Simulation summary

AuCu2Zn (No. 123), neutral Cu vacancy defect, 32-atom cell by r2SCAN+SOC => mean density of states in a window of roughly ±0.4 eV centred on EF 0.293 states/eV per atom
ScTe2Y2 (No. 127), Ti replacing Y, 1 in 12 by HSE06 => mean density of states in a window of roughly ±0.4 eV centred on EF 0.662 states/eV per atom
B8La (No. 191) by PBEsol => mean density of states in a window of roughly ±0.4 eV centred on EF 0.398 states/eV per atom, highest Γ-point phonon frequency of the simulation cell 846.5 cm^-1
AuMg3Pt12 (No. 123), Zn replacing Mg (site 1 of 2), 1 in 6 by HSE06 => mean density of states in a window of roughly ±0.4 eV centred on EF 0.628 states/eV per atom